DFT results

r²SCAN run on Ga3Zn4MgY2 (space group P-4m2) finished: nearest neighbours (Zn–Ga) = 2.39 Å, nearest neighbours (Mg–Zn) = 2.60 Å, nearest neighbours (Y–Ga) = 3.12 Å
r²SCAN run on CoSbS2 (space group R-3m) finished: unscreened plasma energy of free electrons = 5.26 eV, least unscreened plasma energy over polarisations = 1.65 eV, lowest plasmon = 20.45 eV, interband onset = 0.30 eV, sunlight absorbed by an opaque piece = 43 %, daylight through a 10 nm film = 26 %
r²SCAN run on LiNaKPS4 (space group I-4) finished: energy above hull = 0.0 meV/atom, cohesive energy = 3.46 eV/atom, density = 2.07 g/cm³
r²SCAN run on InPt4Dy (space group F-43m) finished: nearest neighbours (Pt–Pt) = 2.67 Å, nearest neighbours (Dy–Pt) = 3.14 Å, nearest neighbours (Pt–In) = 3.14 Å
r²SCAN run on PdCoNb (space group Cmcm) finished: field gradient Vzz (Nb) = -0.36 ×10²¹ V/m², field gradient's asymmetry (Nb) = 0.92, quadrupole coupling size (Nb) = 2.81 MHz, highest NQR line (Nb) = 0.435 MHz, field gradient Vzz (Co) = -2.97 ×10²¹ V/m², field gradient's asymmetry (Co) = 0.59
r²SCAN run on Hf4CaSr3O12 (space group Pm) finished: bulk modulus = 167 GPa
r²SCAN run on Nb4AgGaC2 (space group P-6m2) finished: interband ε2 (0.5 eV) = 60, interband ε2 (0.75 eV) = 54, interband ε2 (1 eV) = 44, interband ε2 (1.25 eV) = 34, interband ε2 (1.5 eV) = 24, interband ε2 (2 eV) = 16
r²SCAN+U+rVV10 run on Fe2Cs3Cl8 (space group C2/m) finished: field gradient Vzz (Fe) = 10.1 ×10²¹ V/m², field gradient's asymmetry (Fe) = 0.06
r²SCAN+rVV10 run on C28H20Fe2N4O20Sr (space group P-1) finished: bulk modulus = 25 GPa
r²SCAN run on Ru4ScB4 (space group I4_1/acd) finished: mean Bader charge (Sc) = 1.70 e, mean Bader charge (Ru) = -0.20 e, mean Bader charge (B) = -0.22 e
r²SCAN+rVV10 run on Y5Bi3 (space group Pnma) finished: computed band gap with spin-orbit coupling = 0.00 eV
r²SCAN run on Sn4PtIr3Ca2 (space group P-4m2) finished: states at the Fermi level per eV per atom of its element (Ca 3d) = 0.40, states at the Fermi level per eV per atom of its element (Ir 5d) = 0.63, states at the Fermi level per eV per atom of its element (Pt 5d) = 0.25, states at the Fermi level per eV per atom of its element (Sn 5s) = 0.042, states at the Fermi level per eV per atom of its element (Sn 5p) = 0.46
r²SCAN+U run on NiCu2O4 (space group C2/m) (remark: elastically unstable) finished: elastic constant (C46) = -14.5 GPa
r²SCAN+U run on MnBiF5 (space group C2/c) finished: electrons per atom (filled shells, Bi 6s) = 1.9, band centre from the valence band top (filled shells, Bi 6s) = -8.70 eV, electrons per atom (filled shells, Bi 6p) = 1.0, band centre from the valence band top (filled shells, Bi 6p) = -5.44 eV, electrons per atom (filled shells, Mn 3d) = 5.1, band centre from the valence band top (filled shells, Mn 3d) = -1.70 eV
r²SCAN run on Co2MgY2 (space group P4/mbm) finished: wavelength (dip in reflectance) = 600 nm, reflectance (dip in reflectance) = 55 %
GW (G0W0@r²SCAN) run on Ti2ZrPb3O9 (space group Pmm2) finished: computed band gap = 3.73 eV